{"formula": "Zn2P2O7", "sg": "P21/c", "xc": "MACE-MPA-0 (machine-learned potential)", "shear modulus (Hill average) [GPa]": 44.91, "Young's modulus (Hill average) [GPa]": 117.5, "highest zone-centre vibration of the computed cell [cm⁻¹]": 1163, "Poisson's ratio (Hill average)": 0.308, "longitudinal speed of sound in a polycrystal [km/s]": 6.332, "transverse speed of sound in a polycrystal [km/s]": 3.336}
{"formula": "K2TeO2F4", "sg": "I4/m, tetragonal", "xc": "SevenNet-l3i5 (machine-learned potential)", "shear modulus (Hill average) [GPa]": 7.12, "Young's modulus (Hill average) [GPa]": 17.95, "elastic constant C11 [GPa]": 17.79, "elastic constant C12 [GPa]": 7.57, "elastic constant C13 [GPa]": 9.26, "elastic constant C33 [GPa]": 28.66}
{"formula": "PdNi2CuIn6", "sg": "Pm, monoclinic", "xc": "SevenNet-0 (machine-learned potential)", "shear modulus (Hill average) [GPa]": 15.92, "Young's modulus (Hill average) [GPa]": 45.06, "Poisson's ratio (Hill average)": 0.415, "longitudinal speed of sound in a polycrystal [km/s]": 3.595, "transverse speed of sound in a polycrystal [km/s]": 1.371, "elastic Debye temperature [K]": 173.1}
{"formula": "TiPd", "sg": "P4/nmm, tetragonal", "case": "fixed TiAg cell", "xc": "PET-MAD-S 1.6 (machine-learned potential)", "shear modulus (Hill average) [GPa]": 30.71, "Young's modulus (Hill average) [GPa]": 81.37, "elastic constant C11 [GPa]": 146.1, "elastic constant C12 [GPa]": 19.81, "elastic constant C13 [GPa]": 68.80, "elastic constant C33 [GPa]": 90.63}
{"formula": "Cu2CaSiS3Se", "sg": "Cm, monoclinic", "xc": "MACE-MPA-0 (machine-learned potential)", "shear modulus (Hill average) [GPa]": 20.13, "Young's modulus (Hill average) [GPa]": 54.29, "Poisson's ratio (Hill average)": 0.348, "longitudinal speed of sound in a polycrystal [km/s]": 4.829, "transverse speed of sound in a polycrystal [km/s]": 2.330, "elastic Debye temperature [K]": 283.9}
{"formula": "Ca2LuAgTe4", "sg": "P2/m, monoclinic", "xc": "DFT (PBEsol)", "shear modulus (Hill average) [GPa]": 23.11, "Young's modulus (Hill average) [GPa]": 59.88, "Poisson's ratio (Hill average)": 0.296, "longitudinal speed of sound in a polycrystal [km/s]": 3.573, "transverse speed of sound in a polycrystal [km/s]": 1.924}
{"formula": "Zr12Cu3Ni", "sg": "I4/mmm, tetragonal", "xc": "MACE-MPA-0 (machine-learned potential)", "shear modulus (Hill average) [GPa]": 35.35, "Young's modulus (Hill average) [GPa]": 95.07, "elastic constant C11 [GPa]": 154.5, "elastic constant C12 [GPa]": 59.66, "elastic constant C13 [GPa]": 89.38, "elastic constant C33 [GPa]": 134.0}
{"formula": "Ba2ScAuS6", "sg": "Fm-3m, cubic", "xc": "MACE-MPA-0 (machine-learned potential)", "shear modulus (Hill average) [GPa]": 18.50, "Young's modulus (Hill average) [GPa]": 50.29, "elastic constant C11 [GPa]": 97.01, "elastic constant C12 [GPa]": 40.69, "elastic constant C44 [GPa]": 13.88, "Poisson's ratio (Hill average)": 0.359}